Calculated properties

PBE run on Mg2Zn3O5 [R-3m], Ag substituting for Mg, 1 in 8 finished: theoretical maximum gap around the Fermi energy = 0.562 eV, theoretical gap between the highest occupied and lowest unoccupied levels = 0.000 eV; vs observed: Zn0.6Mg0.4O (alloy, wurtzite, P63mc): optical gap = 4.35 eV (film, 298 K, approximate, excitonic absorption edge, barrier layers, optical transmittance)
r²SCAN run on ordered TlIn0.5Ga0.5Se2 [I-42m, no. 121] finished: average volume per atom = 27.8 Å^3/atom
PET-OMat-S (machine-learned potential) run on ordered Cd0.5Zn0.5Se0.75S0.25 [Fmm2, no. 42] finished: transverse sound velocity v_t of the polycrystalline aggregate = 2.057 km/s, Debye temperature Θ_D from the average sound velocity = 232.4 K
r²SCAN run on beta-TeO2 [Pbca], sheet, 1 layer finished: electron affinity = 3.32 eV
LDA run on NaCl-type ThS (110), d_slab = 8.0 Å (remark: doubtful) finished: mean density of states in a window of roughly ±0.2 eV centred on E_F = 1.249 states/eV per atom
AM05 run on rutile VO2 (001), d_slab = 4.2 Å (remark: doubtful: it includes the strain energy of another functional's geometry) finished: specific surface energy = 1.49 J/m²
r²SCAN run on B1 ZrN finished: mean density of states in a window of roughly ±0.4 eV centred on E_F = 0.313 states/eV per atom
WC run on Al3SbAs2 [P3m1], (11-20) surface, 4.2 Å film (remark: doubtful: it includes the strain energy of another functional's geometry) finished: specific surface energy = 0.60 J/m²
MACE-MPA-0 (machine-learned potential) run on Rh3Ni2 [C2/m], (100) surface, 3.8 Å film finished: specific surface energy = 1.99 J/m²
r²SCAN run on Ta-W-Mo compound TaWMo2 [Cmm2, no. 35], (010) facet, d_slab = 6.8 Å finished: specific surface energy = 3.15 J/m²
PBE run on Pd6GeSi2 [P3], neutral Si vacancy (site 2 of 2), 27-atom cell, from the pure elements finished: formation enthalpy = 2.54 eV
LDA run on ordered Cd0.75Zn0.25Te [P-43m, no. 215], point defect Se(Te), 1-in-16 replacement finished: theoretical maximum gap around the Fermi energy = 0.409 eV, theoretical gap between the highest occupied and lowest unoccupied levels = 0.409 eV